Simulation summary

Compound	Symmetry	Case	Method	Remark	Result
Sn4S5TeSe2	Cm	neutral S vacancy (site 4 of 4), 24-atom cell, from the pure elements	PET-OMAD-S (machine-learned potential)	-	formation energy 1.37 eV
SnSb2Se2Te2	R3m	sheet, 2 layers	LDA	-	cleavage energy 0.38 J/m²
As1 Ga3 P1 Sb1	P3m1, No. 156	(11$\bar{2}$0) slab, film thickness 6.2 Å	PBE	-	surface energy 0.51 J/m²
WTaGeSi3	P4mm	-	PW91	-	density of states within about 0.4 eV of the Fermi level 0.238 states/eV per atom
potassium aluminium tetrafluoride (KAlF$_4$)	I$\bar{4}$m2, No. 119	(100) slab, film thickness 11.0 Å	SevenNet-l3i5+D3(BJ) (machine-learned potential)	-	surface energy 0.30 J/m²
Bi1 Br1 In1 P1	-	nanosheet, biaxial strain ε$_∥$ = +2%	PBE	doubtful	ionization potential 5.04 eV
Ge1 O4 Ti1	P$\bar{4}$2$_1$m, No. 113	neutral missing Ge atom (v$_\text{Ge}$), 24-atom supercell	RPBE	-	net spin moment of the cell 3.94 μB; largest spin moment on one atom 0.560 μB
4H-stannic sulfide	P6$_3$mc, No. 186	nanosheet, 1 monolayer	PBE+D3(BJ)	-	formation energy -0.46 eV per atom
Al4 Cu1 Ir1	I422, No. 97	(100) slab, film thickness 9.0 Å	PBEsol	-	mean distance to the nearest neighbour 2.470 Å; distance between the film's outermost nuclei 7.875 Å; shortest distance between two atoms 2.430 Å
rhombohedral tetraaluminium tricarbide	-	(11$\bar{2}$0) slab, film thickness 6.7 Å	r2SCAN	-	electron affinity 3.17 eV
C1 N1 Nb1 Ta1	P3m1, No. 156	neutral missing N atom (v$_\text{N}$), 36-atom supercell, elemental reference states	PET-OMAD-S (machine-learned potential)	-	formation energy 3.58 eV
Br3 Cl3 Cr2	-	nanosheet	r2SCAN	doubtful	mean electron effective mass 7.46 electron masses